Simulation summary

the gas-phase dissociative electron attachment e⁻ + AlPhCl → AlCl⁻ + Ph / ωB97M-V//ωB97X-D3(BJ) (remark: not checked against measurements) / thermodynamic threshold energy at 0 K 1.73 eV
nitrogen substituting for oxygen in amorphous InGaZnO$_{4}$, at an O site originally bonded to In at 2.06 Å, Zn at 2.16 Å, In at 2.21 Å, In at 2.24 Å, Fermi level at the conduction band minimum, against ½N2 and ½O2 / HISS (remark: a learned potential made the glass; not checked against measurements, and a related check on crystals missed; a single hole may be bound too weakly; one site in one model) / ΔE$_{f}$ (charge 0) 4.91 eV
the reaction Ti(N(CH3)2)(NH3)* → Ti(HN(CH3)2)(NH2)* on N/Ti-terminated TiN(100) / rev-vdW-DF2 (remark: this method puts whole depositions too far uphill) / ΔE$_{rxn}$ (species adsorbed separately) -0.07 eV
cyclo[C(CHC)CCCHCH](ads) on RuAl(100), Al-terminated / r2SCAN+rVV10//rev-vdW-DF2 (remark: the same calculation in rev-vdW-DF2 missed its lab check) / ΔE$_{form}$ (ref. CH$_{4}$(g) and H$_{2}$(g)) 10.60 eV
Mo3Al (space group Pm-3n), interstitial Mo / r2SCAN meta-GGA (remark: this method missed its lab check on diffusion in compounds) / activation barrier for hopping 0.35 eV / sum of defect formation energy and migration barrier, stoichiometric crystal at 300 °C 8.03 eV
aluminum nitride, aluminum-site germanium (Ge$_{\mathrm{Al}}$), charge +1, atom: N with 1 Ge at 1.87 Å and 3 Al at 1.92 to 1.94 Å, 1.9 Å from the defect / r2SCAN meta-GGA / ground-state partial charge on nitrogen from Bader analysis -2.14 e / change in N Bader charge relative to the perfect crystal 0.27 e
gas-phase dissociation GaMe(nPr) → Ga(nPr) + CH3 / ωB97M-V//ωB97X-D3(BJ) (remark: not checked against measurements) / bond dissociation energy at 0 K 1.43 eV
rutile-phase TiO$_{2}$, (101) film strained 25% of the way to the lattice of WO2, space group P1, the ideal rutile cell's axes, single domain at 0 K and fixed strain / GGA-PBEsol (remark: the same calculation in r2SCAN+rVV10 missed its lab check; its symmetry isn't settled; undoped rutile TiO2 comes out much too soft) / lowest principal static dielectric constant 170 / middle principal value of the diagonalised static permittivity tensor 204 / max. principal static k-value 620
interstitial H in amorphous In-Zn oxide (In:Zn = 1:2), mean over samples / HSE06 hybrid DFT (remark: a learned potential made the glass; not checked against measurements; the RPA puts such levels lower in energy) / depth of the (+1/-1) level below the conduction band edge with each charge state at its most stable site and only the hydride counted at -1 -1.09 eV
AlOF (amorphous), reaction Al(Me2amd)3* → Al vacancy + Al(Me2amd)3(g) (Me2amd = N,N'-dimethylacetamidinate) at a top Al atom (originally bonded to 4 F and 2 O), for a reconstructed variant of the surface, lateral cell area 1.39 nm² / HSE06-D3(BJ)//r2SCAN+rVV10 (remark: not checked against measurements; a state may be metastable; one site of one small amorphous model) / ΔE$_{des}$ of the etch product 3.74 eV
one Se atom on free-standing pristine hexagonal bilayer SiO2 / rev-vdW-DF2 on r2SCAN+rVV10 geometries (remark: barely checked against measurements) / E$_{b}$ (most stable site, vs. free atom, positive when bound) 0.17 eV
Al$_{2}$CuMg (space group Cmcm), no grain boundaries, completely diffuse surface scattering, orientation average / PBEsol + a Boltzmann size-effect model (remark: not checked against measurements; its bulk resistivity comes from a calculation that missed its lab check) / resistivity at 295 K for a film thickness of 5 nm 17.5 uOhm cm / resistivity at 295 K for a film thickness of 10 nm 12.1 uOhm cm / resistivity at 295 K for a film thickness of 20 nm 9.12 uOhm cm / resistivity at 295 K for a film thickness of 50 nm 7.17 uOhm cm
reaction Si(OH)$_{3}$(g) + e⁻ → Si(OH)$_{2}$(g) + OH⁻(g) / ωB97M-V//ωB97X-D3(BJ) (remark: not checked against measurements) / thermodynamic threshold energy at 0 K 1.51 eV
pristine p(2×2)-reconstructed Si(100) with buckled dimers, surface Si atom (bonded to 3 Si, and to Si of the adsorbate; 0.3 Å below the adsorbate-free surface's top heavy atom) beside reacted SiH3Cl (split into SiH3 (on Si) and Cl (on Si)), surface concentration Γ = 0.85 nm⁻² / HSE06 ΔSCF on r2SCAN+rVV10 geometries (remark: its lab check passed, but had no case like this; other products may be lower) / E$_{B}$(Si 2p3/2) (adsorbate-free surface E$_{vac}$ = 0, calibrated to one experimental line) 104.44 eV / Si 2p3/2 binding energy shift relative to the substrate peak 0.15 eV
gas-phase reaction AlF → Al + F / ωB97M-V//PBE0-D3(BJ) (remark: not checked against measurements) / enthalpy change for the reaction at 298 K 680.3 kJ/mol
gas-phase reaction Al(N(CH3)2)2(acac) → Al(N(CH3)2)(CH3N)(acac) + CH3, acac: acetylacetonate / r2SCAN-D4//PBE0-D3(BJ) (remark: not checked against measurements) / enthalpy change for the reaction at 298 K 327.4 kJ/mol